Calculated properties

At the r2SCAN+rVV10 level, Pb₂TeBr₂ (P3̄m1) shows a net magnetic moment of 0.0 μB/atom. At the r²SCAN level, LiVI₃ (R3c) shows a calculated least direct gap of 1.68 eV.